Computed values

When BaNiCr2O8 (R-3) (for T = 600 K) is calculated with r2SCAN+U, the phonon thermal conductivity along the a axis is 1.7 W/m·K, the κL,b is 1.7 W/m·K and the LTC along the c-axis is 1.1 W/m·K.
When Ca5SnS6 (C2/m) (for T = 300 K) is calculated with r2SCAN, the wavenumber below which modes carry 50% of the heat in a polycrystal with 100 nm grains is 125 cm-1 and the wavenumber below which modes carry 90% of the heat in a polycrystal with 100 nm grains is 251 cm-1.